Calculated properties

A neutral As vacancy defect (Vac$_\text{As}$) in WZ GaAs (As-rich case, periodic cell with 36 atoms) was studied in rSCAN (remark: doubtful: it includes the strain energy of another functional's geometry), where its formation energy equals 3.72 eV.

TiWAl$_{6}$ in C2/m, #12 was studied in SCAN, where its density of states within about 0.4 eV of the Fermi level equals 0.266 states/eV per atom.

A sheet of Ga4TeSeS2 was studied in PET-OMAD-S (machine-learned potential), where its energy of mixing from Ga2SeS and Ga2TeS as such sheets equals 2.617 meV/atom.

Within DFT (r2SCAN), body-centered cubic Nb is found to have a density of states within about 0.2 eV of the Fermi level of 1.459 states/eV per atom and a mean Fermi velocity of 5.831 10⁵ m/s.